Calculated properties

Crystal; Symmetry; Method; Remark; Excess enthalpy over a mechanical mixture of R32 Ta₃Nb₃Pt₂ and R32 Ti₃Nb₃Pt₂ [meV per atom]
intermetallic Ta₂TiNb₃Pt₂; C2; DFT (LDA); doubtful: it includes the strain energy of another functional's geometry; -9.861